Computed values

r²SCAN predicts that Hf2CS MAX phase in P63/mmc has a lowest optical phonon frequency at Γ of 76 cm-1 and a maximum phonon frequency ω_max at the Gamma point (no NAC) of 600 cm-1.
r²SCAN+U predicts that AlCrO8V2 in C2/m has a lowest optical phonon frequency at Γ of 81 cm-1.
r²SCAN+U gives NiTa2O6 in P42/mnm a lowest optical phonon frequency at Γ of 28 cm-1.
r²SCAN+rVV10 gives AlCuGeN4Si in Pc a lowest optical phonon frequency at Γ of 106 cm-1 and a frequency of the highest optical mode at the Γ point (LO–TO splitting included) of 969 cm-1.
r²SCAN predicts that Zr3B4Se in P-6m2 has a lowest optical phonon frequency at Γ of 152 cm-1 and a maximum phonon frequency ω_max at the Gamma point (no NAC) of 675 cm-1.
r²SCAN+U gives Cu2Gd2O10Sm2Ti in P21/c a lowest optical phonon frequency at Γ of -94 cm-1.
r²SCAN+rVV10 gives P2SrTh in R-3m a lowest optical phonon frequency at Γ of 97 cm-1, a frequency of the highest optical mode at the Γ point (LO–TO splitting included) of 301 cm-1 and an average polar-mode frequency ⟨ω⟩ of 176 cm-1.
r²SCAN+rVV10 gives Li2Cd3Te4 in P-43m a lowest optical phonon frequency at Γ of 32 cm-1 and a highest phonon frequency of 298 cm-1.